transition-state theory with Eckart tunneling on r²SCAN-D4//ωB97X-D3(BJ) predicts that gas-phase ligand exchange between TaCl₅ and Al(C₂H₅)₃ to form Ta(C₂H₅)Cl₄ and Al(C₂H₅)₂Cl (remark: not checked against measurements; overstated, as the saddle lies below the reactants) has a log10 k at 100 °C (high-pressure limit, k in cm³ molecule⁻¹ s⁻¹) of -9.7, a log10 k at 200 °C (high-pressure limit, k in cm³ molecule⁻¹ s⁻¹) of -10.5, a log10 k at 300 °C (high-pressure limit, k in cm³ molecule⁻¹ s⁻¹) of -11.4 and a log10 k at 400 °C (high-pressure limit, k in cm³ molecule⁻¹ s⁻¹) of -12.0.
RPBE//rev-vdW-DF2 predicts that the surface reaction NHNH_ads → NHN_ads + H_ads on single-crystal Ni(111) has an intrinsic activation energy of the surface step, from the adsorbed reactant of 1.02 eV and a saddle-point energy with respect to the gaseous reactant of 0.05 eV.